| Compound | Case | Method | Newly formed In–Cl bond distance in the product state [angstrom] |
|---|---|---|---|
| hydroxylated bixbyite In2O3 (111) surface at a bridging-OH density of 3.4 nm⁻² | etch step *In + *OH + HCl(g) + H2O(g) → *In-Cl + H2O(g) + H2O(g) (HCl turning OH into H2O, with H2O as the proton's relay), simulation box with 1.78 nm² in-plane area | r2SCAN+rVV10 | 2.63 |